According to DFT-HSE06, the (100) facet of barium silver aluminum selenide BaAg2AlSe4 (I222, orthorhombic) (t_film = 10.4 Å) (remark: doubtful: a label or description may not fit the structure that was computed) has a DOS near EF (about ±0.2 eV) of 0.324 states/eV per atom.

According to DFT-PBEsol, IrNi2Ge2Si (P4mm) has a volume per atom of 13.5 Å³/atom.

At the HISS level, a (100)-cut slab of Ta-Co-Ni compound TaCo2Ni (thickness: approx. 9 Å) shows a DOS near EF (about ±0.2 eV) of 0.298 states/eV per atom, a spin polarisation of the electronic states near the Fermi level of 7.15 % and a largest atomic spin magnetic moment of 1.911 μB.

At the SCAN+rVV10 level, BaYPd2Ga2 (P-3m1) (remark: doubtful: it includes the strain energy of another functional's geometry) shows a formation energy from the elements of -0.85 eV atom⁻¹.

At the r2SCAN+rVV10 level, the tungsten molybdenum vanadium selenide W2MoVSe8 (Pmm2, orthorhombic) (remark: doubtful: a missing or small moment may come from starting with too little spin, or none) shows a DOS near EF (about ±0.4 eV) of 0.335 states/eV per atom.

According to r2SCAN+D3(BJ), Zn substituting for Mo in 2H-MoS2 (P63/mmc) (1 in 18) has a unit-cell edge length a of 3.187 Å, a unit-cell edge length c of 12.28 Å, a ⟨dNN⟩ (dopant site, 6-fold coordination) of 2.488 Å and a ΔV/V (per-atom volumes) of 0.595 %.

At the MS-PBEl level, Ga on the Al site (GaAl) in tantalum molybdenum aluminum nitride Ta2MoAlN2 (P4/nmm, tetragonal) (1/8 substitution) (remark: doubtful: it includes the strain energy of another functional's geometry) shows a substitution energy of 0.26 eV.

According to vdW-DF3-opt1, the (010) facet of strontium calcium oxide SrCaO4 (C2/m, monoclinic) (t_film = 4.7 Å) has an ionisation energy of 3.80 eV.

According to v2-sregTM, a 2D slab of SbAt3 (R-3, rhombohedral) (2 monolayers) has a conduction band minimum below the vacuum level of 4.13 eV.

At the DFT-r2SCAN level, the Ti-Ni-Cu-Al compound TiNi2CuAl2 (Amm2, orthorhombic) shows a unit-cell edge length a of 2.780 Å, a b-axis length of 4.221 Å, a unit-cell edge length c of 12.93 Å, a theoretical density of 6.189 g/cm3, an average nearest-neighbour interatomic distance of 2.516 Å and a shortest nearest-neighbor distance of 2.507 Å.

According to HSEsol, neutral Ga on the Zn site (GaZn) in Mg-Zn-Ga compound Mg3ZnGa4 (P-1, triclinic) (cell size N_atoms = 32) has a DOS near EF (about ±0.4 eV) of 0.311 states/eV per atom.

According to DFT (LDA), the Hf-Fe-Cu compound Hf2Fe2Cu (C2/c, monoclinic) has a DOS near EF (about ±0.4 eV) of 1.069 states/eV per atom.

According to r2SCAN+SOC, neutral Al on the Zr site (AlZr) in Hf-Zr-Al compound Hf2ZrAl (P4/mmm, tetragonal) (cell size N_atoms = 32) has a DOS near EF (about ±0.4 eV) of 0.793 states/eV per atom.

At the SevenNet-l3i5 (machine-learned potential) level, Hg on the Ga site (HgGa) (site 1 of 2) in cesium gallium phosphide Cs3GaP2 (P2_1/c, monoclinic) (1/8 substitution) shows a substitution energy of 0.99 eV.

According to DFT (LDA), the (10-11) surface of SrMg2As2 (P-3m1) (16.9 Å film) has a conduction band minimum below the vacuum level of 2.72 eV.

According to DFT (LDA), Ga on the B site (GaB) (next to 3 As and 1 P) in In3B3P5As (P3m1, trigonal) (1/9 substitution) has a DOS near EF (about ±0.4 eV) of 0.110 states/eV per atom.

At the rMS-RPBEl level, Ga on the Sn site (GaSn) in Rh3BSn (I4/mcm, tetragonal) (1/6 substitution) shows a DOS near EF (about ±0.4 eV) of 0.522 states/eV per atom.

According to MACE-MPA-0 (machine-learned potential), WFePt2 (P4/mmm) has a second-order elastic constant C44 of 143.7 GPa, a polycrystalline Poisson's ratio ν (Hill average) of 0.291, a longitudinal sound speed in the polycrystalline material of 4.946 km/s, a transverse wave speed cT in a polycrystalline solid of 2.684 km/s and a θD from the mean sound velocity of 363.2 K.

At the DFT-r2SCAN level, a neutral Se-on-Mo antisite (site 1 of 3) in NbMo3S4Se4 (Pmm2) (24-atom cell, from the pure elements) (remark: doubtful: it includes the strain energy of another functional's geometry) shows a ΔEf of 5.83 eV.

According to DFT-r2SCAN, Pt on the Au site (PtAu) in Ca-Au-Ag-In compound Ca4AuAg2In (R-3m, rhombohedral) (1/4 substitution) has a DOS near EF (about ±0.4 eV) of 0.539 states/eV per atom.

At the DFT-HSE06 level, Se substituting for O (5-fold site) in Sr3SiO5 (P4/ncc) (1 in 20) shows a unit-cell edge length a of 7.251 Å, a unit-cell edge length c of 10.78 Å, a ⟨dNN⟩ (dopant site, 5-fold coordination) of 2.858 Å and a ΔV/V (per-atom volumes) of 6.615 %.

According to SOGGA, the (110) facet of Mg-Hf-Zn compound MgHfZn2 (Fm-3m, cubic) (t_film = 4.6 Å) has a WF of 3.81 eV.

At the DFT-HSE06 level, the (100) facet of Zn4CdSSe4 (I-4m2, tetragonal) (t_film = 6.0 Å) shows an ionisation energy of 6.07 eV.

According to DFT-r2SCAN, Ge3Si4C3 (Cm, monoclinic) has a mean nearest-neighbor distance dNN(Ge) of 2.123 Å.